Calculated properties

BaF6KLiZn (F-43m) by DFT-r2SCAN -> magnetic moment 0.00 Bohr magnetons per atom
GdFeSb3 (gadolinium iron antimonide) (Pbcm) by DFT-r2SCAN -> magnetic moment 0.00 Bohr magnetons per atom